DFT results

rhombohedral aluminum carbide in R3̄m, [0001] axis strained uniaxially by +0.8% | PET-MAD-S 1.6 (machine-learned potential) | energy relative to the unstrained cell: 0.785 meV/atom | uniaxial stress, positive in tension: 2.695 GPa
zinc-blende Si₀.₅Ge₀.₅, -0.8% (001) biaxial strain | LDA | energy relative to the unstrained cell: 1.306 meV/atom | mean in-plane stress, positive in tension: -1.259 GPa